First-principles data

compound, system, theory, remark, result
pristine Ru(0001), "reaction Ru(tmm)(CO)3 → Ru(tmm)(CO)2* + CO* (Ru(tmm)(CO)3 = tricarbonyl(trimethylenemethane)ruthenium) at a full inhibitor layer of ethanethiol (bound by EtSH → C2H5S* + ½ H2; 6.3 per nm²), less one molecule per cell,, 1.57 nm² cell, gas at 10 Pa", transition-state theory on r²SCAN+rVV10, "not checked against measurements; a spectator ligand has slipped on or left its metal; from a constrained structure, not a true saddle; the inhibitors move aside, over an unknown barrier; the top may be a constrained point on the way into the layer; with estimated vibrations", base-10 logarithm of the reverse rate coefficient in s⁻¹ at 250 °C 2.1
pristine W(110), "reaction SiH(NMe2)3 → Si(NMe2)3* + H* (SiH(NMe2)3 = tris(dimethylamino)silane) at a full inhibitor layer of aniline (bound by aniline → C6H6N* + ½ H2; 2.0 per nm²), 1.48 nm² cell, gas at 10 Pa", transition-state theory on r²SCAN+rVV10, not checked against measurements; with estimated vibrations, base-10 logarithm of the reverse rate coefficient in s⁻¹ at 250 °C 8.2; log10 of the reaction probability per impingement at T = 250 °C -4.3
pristine Mo(110), "reaction [C6H5N]H* + Mo(NMe2)4 → [C6H5N]Mo(NMe2)3* + HNMe2 (Mo(NMe2)4 = tetrakis(dimethylamido)molybdenum) at a full inhibitor layer of aniline (bound by aniline → C6H6N* + ½ H2; 2.6 per nm²), less one molecule per cell,, 1.54 nm² cell, gas at 10 Pa", transition-state theory on r²SCAN+rVV10, not checked against measurements; an unconfirmed saddle; with estimated vibrations, base-10 logarithm of the reverse rate coefficient in s⁻¹ at 250 °C 10.1; log10 of the reaction probability per impingement at T = 250 °C -1.8